In experiments on SiSeS (phase not stated), the density is 2.63 g/cm³ (orthorhombic, shock-synthesised). When SiSeS (C2/m) is calculated with r2SCAN+rVV10, the density ρ is 2.93 g/cm3, the energy relative to competing phases is 15 meV/atom and the cohesive energy Ec is 4.15 eV per atom. We ran r2SCAN on BaLaPb6 (P4/mmm) and found that its density ρ is 9.94 g/cm3, its energy relative to competing phases is 14 meV/atom, its cohesive energy Ec is 3.36 eV per atom and its electronic density of states at the Fermi level N(EF) is 0.66 per eV per atom. As measured, RhSbS (P213) has a density of 7.79 g/cm³ (pyrite type, 298 K, ordered, X-ray density). When RhSbS (#198) is calculated with r2SCAN, the density ρ is 7.62 g/cm3, the energy relative to competing phases is -129 meV/atom and the cohesive energy Ec is 4.30 eV per atom. When Sr2MgAl7 (P-4m2) is calculated with r2SCAN, the density ρ is 2.83 g/cm3, the energy relative to competing phases is -3 meV/atom, the cohesive energy Ec is 3.30 eV per atom and the electronic density of states at the Fermi level N(EF) is 0.22 per eV per atom. We ran r2SCAN on Ni15Zn4Sb (#123) and found that its density ρ is 9.26 g/cm3, its energy relative to competing phases is 23 meV/atom, its cohesive energy Ec is 4.02 eV per atom and its electronic density of states at the Fermi level N(EF) is 0.59 per eV per atom. We ran LDA on Sc2ZrAg (#225) and found that its density ρ is 6.05 g/cm3, its energy relative to competing phases is 250 meV/atom and its electronic density of states at the Fermi level N(EF) is 1.49 per eV per atom. In the lab, NaAlH4 (I41/a) shows a density of 1.27 g/cm³. When NaAlH4 (I41/a) is calculated with r2SCAN, the density ρ is 1.32 g/cm3, the energy relative to competing phases is -14 meV/atom and the cohesive energy Ec is 2.54 eV per atom. We ran r2SCAN on Mg2Cu3Zn (P63/mmc) and found that its density ρ is 5.86 g/cm3, its energy relative to competing phases is -3 meV/atom, its cohesive energy Ec is 2.94 eV per atom and its electronic density of states at the Fermi level N(EF) is 0.34 per eV per atom. We ran r2SCAN+rVV10 on Ga4GeS4 (#205) and found that its density ρ is 4.26 g/cm3, its energy relative to competing phases is 1 meV/atom and its cohesive energy Ec is 3.85 eV per atom. When ZnTe (F-43m) is measured, the density is 5.636 g/cm³ (zincblende) and the cohesive energy is 2.4 eV per atom. We ran r2SCAN+rVV10 on zinc telluride (#216) and found that its density ρ is 5.67 g/cm3, its energy relative to competing phases is -365 meV/atom and its cohesive energy Ec is 2.61 eV per atom. We ran r2SCAN on TiW (Fd-3m) and found that its density ρ is 11.93 g/cm3, its energy relative to competing phases is 36 meV/atom, its cohesive energy Ec is 6.34 eV per atom and its electronic density of states at the Fermi level N(EF) is 1.38 per eV per atom. We ran PBEsol on ScZrBi (#139) and found that its density ρ is 8.18 g/cm3, its energy relative to competing phases is -21 meV/atom and its electronic density of states at the Fermi level N(EF) is 1.05 per eV per atom. We ran r2SCAN+rVV10 on chalcopyrite CdSiSb2 and found that its density ρ is 5.33 g/cm3, its energy relative to competing phases is 79 meV/atom and its cohesive energy Ec is 2.90 eV per atom. We ran r2SCAN on LaAgTl2 (#139) and found that its density ρ is 10.25 g/cm3, its energy relative to competing phases is 28 meV/atom, its cohesive energy Ec is 3.10 eV per atom and its electronic density of states at the Fermi level N(EF) is 0.51 per eV per atom. When U2RhC2 (I4/mmm) is calculated with r2SCAN, the density ρ is 13.17 g/cm3, the energy relative to competing phases is -7 meV/atom, the cohesive energy Ec is 6.75 eV per atom and the electronic density of states at the Fermi level N(EF) is 0.71 per eV per atom. We ran r2SCAN on Cr5Ga (#65) and found that its density ρ is 6.84 g/cm3, its energy relative to competing phases is 18 meV/atom, its cohesive energy Ec is 3.41 eV per atom and its electronic density of states at the Fermi level N(EF) is 0.04 per eV per atom. We ran r2SCAN on Hf3GeO8 (#215) and found that its density ρ is 9.57 g/cm3, its energy relative to competing phases is 13 meV/atom and its cohesive energy Ec is 7.11 eV per atom. When SrW4O12 (Im-3m) is calculated with r2SCAN+rVV10, the density ρ is 7.46 g/cm3, the energy relative to competing phases is 10 meV/atom, the cohesive energy Ec is 6.59 eV per atom and the electronic density of states at the Fermi level N(EF) is 0.16 per eV per atom. We ran r2SCAN on Ba2In2Bi3 (#63) and found that its density ρ is 7.29 g/cm3, its energy relative to competing phases is 77 meV/atom, its cohesive energy Ec is 2.89 eV per atom and its electronic density of states at the Fermi level N(EF) is 0.41 per eV per atom. When KPO2F2 (Pnma) is calculated with r2SCAN, the density ρ is 2.51 g/cm3, the energy relative to competing phases is 4 meV/atom and the cohesive energy Ec is 4.63 eV per atom. When MgSnP2 (I-42d) is calculated with r2SCAN, the density ρ is 3.40 g/cm3, the energy relative to competing phases is -10 meV/atom and the cohesive energy Ec is 3.35 eV per atom. We ran r2SCAN+rVV10 on V5GaC2 (#194) and found that its density ρ is 6.25 g/cm3, its energy relative to competing phases is 83 meV/atom, its cohesive energy Ec is 5.85 eV per atom and its electronic density of states at the Fermi level N(EF) is 0.70 per eV per atom. We ran PBEsol on VCo2Ni (R-3m) and found that its density ρ is 8.95 g/cm3, its energy relative to competing phases is -4 meV/atom and its electronic density of states at the Fermi level N(EF) is 0.75 per eV per atom. When Sr2Bi2O2S3 (#12) is calculated with r2SCAN+rVV10, the density ρ is 5.94 g/cm3 and the cohesive energy Ec is 4.41 eV per atom.